DFT results

r²SCAN predicts that calciotantite (CaTa₄O₁₁) has a formation enthalpy of -3.22 eV per atom.
r²SCAN gives Dion–Jacobson layered perovskite CsLaNb₂O₇ a formation enthalpy of -3.10 eV per atom.
r²SCAN predicts that tetragonal CuRh₂O₄ has a formation enthalpy of -0.85 eV per atom.
r²SCAN predicts that NiScON (P4/mmm) has a formation enthalpy of -1.72 eV per atom.
r²SCAN+rVV10 predicts that orthorhombic Ca₃SbAs (Pmmn) has a formation enthalpy of -1.30 eV per atom.
r²SCAN gives monoclinic CuAuSe₄ (P2₁/m) a formation enthalpy of -0.12 eV per atom.
r²SCAN predicts that A15 Ta₃Sn has a formation enthalpy of -0.08 eV per atom.
r²SCAN+rVV10 gives monoclinic Ag₂CdSiTeSe₃ (Cm) a formation enthalpy of -0.34 eV per atom.
r²SCAN+rVV10 gives rhombohedral Tl₃AsSe₃ (R3m) a formation enthalpy of -0.37 eV per atom.
r²SCAN predicts that cubic ZrV₂O₇ (Pa3̄) has a formation enthalpy of -2.89 eV per atom.
r²SCAN+rVV10 predicts that SrMo2O5(SeO3)2 (P-1) has a formation enthalpy of -1.87 eV per atom.
r²SCAN gives orthorhombic ordered Ba₀.₅Sr₁.₅Ge (Pmc2₁) a formation enthalpy of -0.65 eV per atom.